First-principles data

DFT (r2SCAN) gives the (211) face of pyrochlore gadolinium stannate (remark: may be polar) a surface formation energy of 1.91 J/m^2.
DFT (r2SCAN) predicts that TaNbSb in P4/nmm, #129 has a mean specific surface energy of the Wulff polyhedron of 0.33 J/m^2, a surface area fraction of the dominant form on the equilibrium crystal shape of 83 %, a flatness of the equilibrium crystal habit of 9.35, a degree of elongation of the equilibrium particle shape of 1 and a sphericity of the equilibrium crystal shape of 0.46.